First-principles data

Compound & Space group & System & Theory & Result \\
\hline
LiSnBr3 & P21/m & (010) surface, 6.5 Å film & DFT (r2SCAN) & computed band gap 2.46 eV \\
CuRhTi6 & I4/mmm & (100) slab, film 10.6 angstroms in thickness & r2SCAN+SOC & work function 4.06 eV \\
Ir2As2TeSe & P21 & - & MACE-MPA-0 (machine-learned potential) & shear modulus (Hill average) 83.67 GPa; Young's modulus (Hill average) 210.7 GPa; highest zone-centre vibration of the computed cell 247.9 cm⁻¹; energy of mixing from IrAsTe and IrAsSe in the P213 structure 17.84 meV/atom; Poisson's ratio (Hill average) 0.259; longitudinal speed of sound in a polycrystal 4.915 km/s \\
Al3Ga2ScN6 & P3m1 & point defect Ga_Al^{0} (site 1 of 3), 36-atom supercell, referenced to the pure elements & SevenNet-l3i5 (machine-learned potential) & formation energy 1.86 eV \\